{"compound": "(0001)-oriented hexagonal Pb3Sn surface", "space_group": "#194", "system": "8.5 Å thick film", "method": "r²SCAN", "remark": "doubtful: it includes the strain energy of another functional's geometry", "surface energy [J/m²]": 0.43}
{"compound": "orthorhombic Ti3VSi2Ge2", "space_group": "#47", "system": "In_Ge, 1 of 8 replaced", "method": "r²SCAN", "density of states within about 0.4 eV of the Fermi level [states/eV per atom]": 0.606}
{"compound": "monoclinic CsO3Cl", "space_group": "#11", "method": "PBE0@PBE", "computed widest gap near the Fermi level [eV]": 8.030, "computed gap between filled and empty levels [eV]": 8.030}
{"compound": "triclinic BiSbTe3", "space_group": "#1", "system": "V_Te^0 (site 9 of 9), relative to the pure elements, supercell of 30 atoms", "method": "PBE+D3(BJ)", "formation energy [eV]": 1.53}